crystal  symmetry  method  unscreened plasma energy of free electrons [eV]  least unscreened plasma energy over polarisations [eV]  lowest plasmon [eV]  interband onset [eV]  width of clear window above plasmon [eV]  sunlight absorbed by an opaque piece [%]
Na5CeO4  C2/m  r2SCAN+U  1.55  0.25  1.48  3.25  1.77  79